DFT results

According to r2SCAN, Te on Sb's site at the Ga core of the 30° Shockley partial in GaSb in F-43m (Burgers vector 1/6⟨112⟩, line along ⟨110⟩, glide plane (111), core structure: glide set, with its core atoms paired along the line, one defect per 17.3 Å of line) has a nearest-neighbor distance of Te in bulk, q = +1 of 2.76 Å and a Löwdin atomic charge on Te in the bulk (q = +1) of 0.28 e.
According to r2SCAN, Si-site Te at a perfect (undissociated) screw dislocation in Si in Fd-3m (Burgers vector 1/2⟨110⟩, line along ⟨110⟩, core structure: glide set, reconstructed with a double period, one defect per 15.4 Å of line) has a nearest-neighbor distance of Te in bulk, q = +2 of 2.63 Å and a Löwdin atomic charge on Te in the bulk (q = +2) of 0.43 e.